We ran r2SCAN+rVV10 on Cu(111)/Zr-terminated SrZrO3(101) and found that its interfacial separation is 2.04 angstrom.
When P4/mcc NbTe4(100) on F-43m ErAuSn(110) is calculated with r2SCAN+rVV10 (remark: this method failed a lab check: work of separation), the ideal work of separation (W_sep) is 1.28 J/m^2.
When cubic TbHg(110)/TiSi2(021) (Cmcm) is calculated with r2SCAN+rVV10, the ideal work of separation (W_sep) is 2.46 J/m^2, the closest atomic contact across the interface is 2.58 angstrom and the contact potential difference V_CPD is -1.26 eV.
When monoclinic HfTe3(001)/SiC(100) (F-43m) is calculated with r2SCAN+rVV10, the closest atomic contact across the interface is 2.03 angstrom.
When Ti3Ga on top of amorphous Al2O3 is calculated with r2SCAN with HSE06 band edges (remark: a learned potential made the glass; doubtful), the ΦBp is 4.628 eV.
We ran r2SCAN+rVV10 on cubic PrMg(110)/rhombohedral LaAlO3(10-14) (remark: this method failed a lab check: work of separation) and found that its ideal work of separation (W_sep) is 2.40 J/m^2.
We ran r²SCAN on MoSr on top of amorphous ZrO2 (remark: a learned potential made the glass; this method failed a lab check: effective work function on HfO₂) and found that its gate electrode EWF is 3.601 eV.
When tetragonal Sm2O2Te(101)/tetragonal YPO4(100) is calculated with r2SCAN+rVV10 with HSE06 band edges (remark: 4f levels left out), the valence band offset Ev(Sm2O2Te) − Ev(YPO4) is 3.94 eV and the conduction band offset Ec(Sm2O2Te) − Ec(YPO4) is -1.90 eV.